Calculated properties

With r2SCAN+rVV10, we obtain for a free-standing (101) slab of monoclinic (P21/c) HfO$_2$ with 7 cation layers (bare) (remark: not checked against measurements) an ECoN in cation layer 1 from the surface (mean of both sides) of 4.8, an ECoN in cation layer 2 from the surface (mean of both sides) of 5.9, an ECoN in cation layer 3 from the surface (mean of both sides) of 6.7 and an ECoN in cation layer 4 from the surface (mean of both sides) of 6.5. Calculations on a slab model of the orthorhombic Pca21 Hf$_{0.5}$Zr$_{0.5}$O$_2$ (011) surface (free-standing, 8 cation layers) (polar axis c, Hf and Zr in alternate planes, with 3 HF taken up on each face per 37 Å² cell) with r2SCAN+rVV10 (remark: not checked against measurements) yield an effective coordination number in cation layer 1, counted from the positively polarized surface of 6.2, an effective coordination number in cation layer 2, counted from the positively polarized surface of 6.8, an effective coordination number in cation layer 3, counted from the positively polarized surface of 6.5, an effective coordination number in cation layer 4, counted from the positively polarized surface of 6.5, an effective coordination number in cation layer 5, counted from the positively polarized surface of 6.4 and an effective coordination number in cation layer 6, counted from the positively polarized surface of 6.6. With r2SCAN+rVV10, we obtain for a t-ZrO$_2$ (101) slab in vacuum (P42/nmc, 5 cation layers) (indexed on a 3.6 × 3.6 × 5.2 Å cell, with 1 H2O taken up on each face per 45 Å² cell) (remark: not checked against measurements) an ECoN in cation layer 1 from the surface (mean of both sides) of 5.9, an ECoN in cation layer 2 from the surface (mean of both sides) of 6.7 and an ECoN in cation layer 3 from the surface (mean of both sides) of 6.7.